Computed values

[hybrid DFT (HSE06)] Al5 As1 P4 (I-4m2), -1.2% uniaxial deformation along [100]: calculated min. direct gap = 2.289 eV
[GW (G0W0 from PBEsol)] Hf1 I6 K2 (R-3): calculated min. direct gap = 3.906 eV
[r2SCAN+D3(BJ)] Bi1 Ga3 Se6 (Pm): calculated min. direct gap = 0.949 eV
[HISS] Al4 Cd1 P4 Te1 (R3m), +2% uniaxial deformation along [11-20]: calculated min. direct gap = 1.907 eV, E_strained − E_unstrained = 3.223 meV/atom, uniaxial stress (tension positive) = 2.273 GPa
[hybrid DFT (HSE06)] fergusonite LuNbO4 (C2/c), +2% biaxial strain in the (001) plane, other dimensions held: calculated min. direct gap = 5.407 eV, E_strained − E_unstrained = 9.071 meV/atom, direction-averaged in-plane stress σip (positive for tension) = 5.683 GPa
[hybrid DFT (HSE06)] LiNbO3-type ZnTiO3 (R3c), ε_biax = +3% in the (0001) plane: calculated min. direct gap = 4.661 eV [measured: unstrained ZnTiO3 (R-3): band gap = 3.1 eV]
[LAK] Ba3Bi2O5Se (P4/mmm): calculated min. direct gap = 0.810 eV
[WC] TiSi2C3 (P3m1): calculated min. direct gap = 1.139 eV
[HSE06+D3(BJ)] H1 S2 Sb1 (C2/m): calculated min. direct gap = 2.198 eV, orientationally averaged effective hole mass (harmonic average) = 0.652 m₀, Voigt–Reuss–Hill shear modulus = 11.73 GPa, VRH-averaged elastic modulus E = 30.07 GPa, Poisson's ratio (Voigt–Reuss–Hill average) = 0.281
[hybrid DFT (HSE06)] Se1 Zn1 (R3m): calculated min. direct gap = 2.468 eV [measured: Se1 Zn1 (zincblende, F-43m): band gap = 2.82 eV (direct)]
[CAM-B3LYP] O2 Rb1 Sc1 (P63/mmc), under uniaxial strain of +2% in the [1-100] direction, other dimensions fixed: calculated min. direct gap = 8.690 eV, E_strained − E_unstrained = 4.088 meV/atom, uniaxial stress (tension positive) = 4.363 GPa
[DD-r2SCANH] Li2 Rb2 Se1 Te1 (P4mm): calculated min. direct gap = 4.106 eV
[DFT (PBEsol)] Al3GaP2As2 (Amm2), +1.6% uniaxial strain along [100], other dimensions held: calculated min. direct gap = 1.211 eV
[HSEsol] RbBeSb (P-6m2): calculated min. direct gap = 1.438 eV
[r2SCAN+D4] I8BrCl3 (P1), -1.5% biaxial strain in the (100) plane: calculated min. direct gap = 1.665 eV
[SCAN0] Ge3 O6 Sn1 (R3): calculated min. direct gap = 5.205 eV
[hybrid DFT (HSE06)] Al3 Ga2 P1 Sb4 (R3m): calculated min. direct gap = 0.642 eV
[TPSSh] BeAg2TiS4 (I-42m), -3% uniaxial strain along [100]: calculated min. direct gap = 1.899 eV, E_strained − E_unstrained = 2.019 meV/atom, uniaxial stress (tension positive) = -0.955 GPa
[hybrid DFT (HSE06)] Mg1 O1 (Pm-3m): calculated min. direct gap = 5.264 eV [measured: Mg1 O1 (rock-salt, Fm-3m): band gap = 7.8 eV (approximate)]
[hybrid DFT (HSE06)] Na3Ag2AuF6 (C2/m): calculated min. direct gap = 3.587 eV
[HSEsol] cubic InP (F-43m), +5.4% [001]/[110] shear strain: calculated min. direct gap = 1.220 eV, E_strained − E_unstrained = 11.06 meV/atom, shear stress τ = 2.620 GPa [measured: unstrained InP (sphalerite, F-43m): band gap = 1.35 eV (at Γ)]
[r2SCAN+SOC] S3 Se3 Sn4 Zn2 (P3m1): calculated min. direct gap = 0.664 eV
[hybrid DFT (HSE06)] Al3 As1 In3 P5 (P3m1): calculated min. direct gap = 1.685 eV
[hybrid DFT (HSE06)] Cu2 Ge1 Mg1 Te4 (I-42m): calculated min. direct gap = 1.008 eV, orientationally averaged effective hole mass (harmonic average) = 0.216 m₀